When rock salt sodium hydride is calculated with r²SCAN, the rms displacement along one axis at 0 K (Na) is 0.071 Å and the rms displacement along one axis at 0 K (H) is 0.155 Å.
We ran r²SCAN+rVV10 on Al2BiAs (I-42d) and found that its rms displacement along one axis at 0 K (Al) is 0.054 Å, its rms displacement along one axis at 0 K (Bi) is 0.035 Å and its rms displacement along one axis at 0 K (As) is 0.043 Å.
When Ca2LuNbO6 (P21/c) is calculated with r²SCAN, the rms displacement along one axis at 0 K (Ca) is 0.049 Å, the rms displacement along one axis at 0 K (Lu) is 0.029 Å, the rms displacement along one axis at 0 K (Nb) is 0.031 Å and the rms displacement along one axis at 0 K (O) is 0.058 Å.
We ran r²SCAN+rVV10 on Ba2GaSbO (P21/m) and found that its rms displacement along one axis at 0 K (Ba) is 0.041 Å, its rms displacement along one axis at 0 K (Ga) is 0.047 Å, its rms displacement along one axis at 0 K (Sb) is 0.041 Å and its rms displacement along one axis at 0 K (O) is 0.064 Å.
We ran r²SCAN+U on magnesiochromite (magnesium chromite) and found that its rms displacement along one axis at 0 K (Mg) is 0.048 Å, its rms displacement along one axis at 0 K (Cr) is 0.035 Å and its rms displacement along one axis at 0 K (O) is 0.050 Å.
When YbNiSi2 (Cmcm) is calculated with r²SCAN, the rms displacement along one axis at 0 K (Yb) is 0.033 Å, the rms displacement along one axis at 0 K (Ni) is 0.041 Å and the rms displacement along one axis at 0 K (Si) is 0.049 Å.
When Sc6ReO12 (R-3) is calculated with r²SCAN, the rms displacement along one axis at 0 K (Sc) is 0.042 Å, the rms displacement along one axis at 0 K (Re) is 0.026 Å and the rms displacement along one axis at 0 K (O) is 0.055 Å.
We ran r²SCAN+U on FrNiAlF6 (Imma) and found that its rms displacement along one axis at 0 K (Fr) is 0.042 Å, its rms displacement along one axis at 0 K (Ni) is 0.040 Å, its rms displacement along one axis at 0 K (Al) is 0.044 Å and its rms displacement along one axis at 0 K (F) is 0.062 Å.
We ran r²SCAN on LaPtGe2 (Cmcm) and found that its rms displacement along one axis at 0 K (La) is 0.036 Å, its rms displacement along one axis at 0 K (Pt) is 0.031 Å and its rms displacement along one axis at 0 K (Ge) is 0.042 Å.
We ran r²SCAN+rVV10 on wurtzite indium monoarsenide (P63mc) and found that its rms displacement along one axis at 0 K (In) is 0.042 Å and its rms displacement along one axis at 0 K (As) is 0.043 Å.
When Sr2VO4Cl (Pbcm) is calculated with r²SCAN, the rms displacement along one axis at 0 K (Sr) is 0.042 Å, the rms displacement along one axis at 0 K (V) is 0.039 Å, the rms displacement along one axis at 0 K (O) is 0.061 Å and the rms displacement along one axis at 0 K (Cl) is 0.064 Å.
We ran r²SCAN on L12 NbZn3 (Pm-3m) and found that its rms displacement along one axis at 0 K (Nb) is 0.033 Å and its rms displacement along one axis at 0 K (Zn) is 0.042 Å.
We ran r²SCAN+rVV10 on BaIn2Te2Se2 (Cccm) and found that its rms displacement along one axis at 0 K (Ba) is 0.044 Å, its rms displacement along one axis at 0 K (In) is 0.044 Å, its rms displacement along one axis at 0 K (Te) is 0.043 Å and its rms displacement along one axis at 0 K (Se) is 0.048 Å.
When SrSi6 (Cmcm) is calculated with r²SCAN, the rms displacement along one axis at 0 K (Sr) is 0.046 Å and the rms displacement along one axis at 0 K (Si) is 0.052 Å.
We ran r²SCAN on Cr3IrN (Pm-3m) and found that its rms displacement along one axis at 0 K (Cr) is 0.042 Å, its rms displacement along one axis at 0 K (Ir) is 0.029 Å and its rms displacement along one axis at 0 K (N) is 0.048 Å.
We ran r²SCAN on Gd2S3-type scandium sesquioxide (Pnma) and found that its rms displacement along one axis at 0 K (Sc) is 0.041 Å and its rms displacement along one axis at 0 K (O) is 0.054 Å.